{"compound": "NaTlPuBr6", "space_group": "P-31c", "method": "r2SCAN+U", "electric field gradient Vzz at Na [×10²¹ V/m²]": 0.045, "Na quadrupolar asymmetry parameter ηQ": 0.00, "magnitude of the Na quadrupole coupling constant [MHz]": 0.114, "max. NQR freq. (Na) [MHz]": 0.057, "electric field gradient Vzz at Tl [×10²¹ V/m²]": -0.95, "Tl quadrupolar asymmetry parameter ηQ": 0.00}
{"compound": "YZr2In", "space_group": "Cmcm", "method": "r2SCAN meta-GGA", "electric field gradient Vzz at Y [×10²¹ V/m²]": -2.11, "Y quadrupolar asymmetry parameter ηQ": 0.52, "electric field gradient Vzz at In [×10²¹ V/m²]": 8.67, "In quadrupolar asymmetry parameter ηQ": 0.48, "magnitude of the In quadrupole coupling constant [MHz]": 162, "max. NQR freq. (In) [MHz]": 26.5}